Calculated properties

amorphous InGaZnO<sub>4</sub>, O atom (bonded to 3 In; 3.68 Å from the defect) at interstitial H (charge -1; as a hydroxyl; nearest metals Zn at 2.5 Å, Zn at 2.6 Å, In at 2.6 Å, In at 2.8 Å and Ga at 2.9 Å) | r²SCAN (remark: such values missed their lab check; a learned potential made the glass; metals trap two of the electrons, and in HSE06 such forms are almost never as stable as charge +1; includes a lasting rearrangement of the glass) | quadrupole coupling C_Q of ¹⁷O: 5.33 MHz | field-gradient asymmetry η: 0.78